Computed values

Calculations on Cd2SSe (P4/mmm) (+1.6% uniaxial strain along [001]) with r²SCAN+D4 (remark: without LO-TO splitting) yield a highest Γ-point phonon frequency of 192 cm⁻¹.
With revPBE, we obtain for In2PN (P-4m2) a calculated band gap Eg of 0.00 eV.